Simulation summary

With r²SCAN+rVV10, we obtain for the (100) surface of Rh5Bi8 in P-1 a work function of 4.1 eV.
Calculations on Co₂Ga₂Ta₃(001) in I4/mmm with r2SCAN meta-GGA yield a work function of 3.4 eV.
With DFT (PBEsol), we obtain for Nb₄S₄Si(110) in I4/mcm a work function of 5.4 eV.
Calculations on N₂TaTi₃(130) in Cmcm with r2SCAN meta-GGA yield a work function of 4.1 eV.
With r2SCAN meta-GGA, we obtain for C₁₃Ti₃W₁₀(011̄8) in R3̄m a work function of 5.0 eV.
Calculations on AlHf₂W₃(112̄0) in P6₃/mmc with r2SCAN meta-GGA yield a work function of 3.8 eV.
With r2SCAN meta-GGA, we obtain for the (100) surface of PrNi4Ru in Cmmm a work function of 4.0 eV.
With r2SCAN meta-GGA, we obtain for As₆Li₄Pt₇(211) in Im3̄m a work function of 4.3 eV.
Calculations on Hf₂N₅Sc₄(101̄) in C2/m with r2SCAN meta-GGA yield a work function of 2.5 eV.
Calculations on the (001) surface of Ta4Zn in P21/m with r2SCAN meta-GGA yield a work function of 4.0 eV.
Calculations on CLa₃Si₃Th₂(213̄0) in P6₃/mcm with r2SCAN meta-GGA yield a work function of 3.0 eV.
Calculations on AlAu₂Cu(211) in Fm3̄m with DFT (PBEsol) yield a work function of 4.8 eV.
Calculations on Ba₃O₉Ru₂(110) in Cmcm with r2SCAN meta-GGA yield a work function of 4.0 eV.
Calculations on FeNiSn(130) in Cmcm with r2SCAN meta-GGA yield a work function of 4.6 eV.
Calculations on the (010) surface of NiIrSn2 in Pnnm (no spin) with r²SCAN+rVV10 yield a work function of 4.3 eV.
Calculations on the (110) surface of PdAl in P213 with r2SCAN meta-GGA yield a work function of 4.6 eV.
With r²SCAN+rVV10, we obtain for Br₁₉NiZr₁₉(0001) in R3̄ (non-spin-polarized) a work function of 3.4 eV.
Calculations on AuCuSi₂Ti₂(120) in Pmn2₁ with r2SCAN meta-GGA yield a work function of 4.6 eV.
Calculations on Ni₅Pt₄(301) in I4/mmm with r2SCAN meta-GGA yield a work function of 5.0 eV.
Calculations on BiPt₃Sb₂(130) in Cmcm with DFT (PBEsol) yield a work function of 4.4 eV.
With r2SCAN meta-GGA, we obtain for CuNiZn₂(221) in P4/mmm (non-spin-polarized) a work function of 4.5 eV.
Calculations on AsNiTa(100) in Pnma (non-spin-polarized) with r2SCAN meta-GGA yield a work function of 4.1 eV.
Calculations on the (001) surface of ScPd5Sn in P4/mmm with r2SCAN meta-GGA yield a work function of 4.7 eV.
Calculations on NaO₃W(102) in P4/mbm with r2SCAN meta-GGA yield a work function of 3.1 eV.